First-principles data

a-InGaZnO4 (low density, 5.24 g/cc), Ga atom (neighbours O at 1.84, 1.86, 1.87 and 1.89 Å; nearest metal Ga at 3.07 Å; 6.39 Å from the defect) at an O vacancy holding one H (charge 0; as H on metal; the missing O was bonded to 1 In and 2 Zn; nearest metals Zn at 1.9 Å, In at 2.4 Å, Zn at 2.9 Å, Ga at 3.1 Å and Ga at 3.4 Å) | LAK on r²SCAN geometries (remark: not checked against measurements; a learned potential made the glass; the structure isn't a minimum in HSE06; the isotropic part lacks core polarization; this form is never the stable one in HSE06) | A_iso(⁶⁹Ga) 33.9 MHz | principal ⁶⁹Ga hyperfine coupling constant of smallest magnitude 32.2 MHz | ⁶⁹Ga hyperfine coupling A_yy (intermediate-magnitude principal value) 32.7 MHz | principal ⁶⁹Ga hyperfine coupling constant of largest magnitude 36.8 MHz
amorphous Ga2O3, Ga atom (neighbours O at 1.81, 1.87, 1.90, 1.97 and 2.21 Å; nearest metal Ga at 2.81 Å; 4.44 Å from the defect) at an O vacancy (charge +1; the missing O was bonded to 3 Ga; nearest metals Ga at 1.7 Å, Ga at 2.3 Å, Ga at 3.1 Å, Ga at 3.3 Å and Ga at 3.6 Å) | r2SCAN (remark: not checked against measurements; a learned potential made the glass; this method's Ga and In couplings were 30 to 70% too small in two measured radicals; the isotropic part lacks core polarization; this form is never the stable one in HSE06) | A_iso(⁶⁹Ga) 58.6 MHz | principal ⁶⁹Ga hyperfine coupling constant of smallest magnitude 57.6 MHz | ⁶⁹Ga hyperfine coupling A_yy (intermediate-magnitude principal value) 58.6 MHz | principal ⁶⁹Ga hyperfine coupling constant of largest magnitude 59.7 MHz